Calculated properties

tetragonal Ag3Ti2Hf [P4/mmm] by PET-OMat-S (machine-learned potential) (remark: without LO-TO splitting) => highest zone-center phonon frequency 200 cm-1